DFT results

| formula | symmetry | theory | result |
|---|---|---|---|
| RbAs2Cl8 | C2/m | r2SCAN+rVV10 | calculated minimum direct band gap 0.61 eV |
| PtSi2 | Cmce | r²SCAN | mean Bader atomic volume of platinum 21.2 Å^3; mean Bader atomic volume of silicon 12.6 Å^3 |
| Sr2Zn2O2TeS | P3m1 | r²SCAN | energy above the convex hull 26 meV atom⁻¹; cohesive energy 4.10 eV atom⁻¹; D_calc 4.85 g/cc; ΔHf (incl. SOC) -1.918 eV atom⁻¹ |
| MgCoP2O7 | P21/c | r2SCAN+U | calculated minimum direct band gap 3.78 eV |
| ZrCo5Ga7 | Imm2 | r²SCAN | magnetic moment 0.50 μ_B/atom |
| Tl2AsOF5 | I4mm | r2SCAN with spin–orbit coupling | valence-band spin splitting Δv 0.00 meV; SOC-induced conduction-band spin splitting 4 meV; linear spin-splitting coefficient of the conduction band 0.12 eV Å |
| Ca4SiBi | C2/c | r²SCAN | ⟨μ_spin(Bi)⟩ including induced moments 0.08 μB |
| EuFe2As2 | I4/mmm | r2SCAN+U | paramagnetic Curie temperature θp -169 K |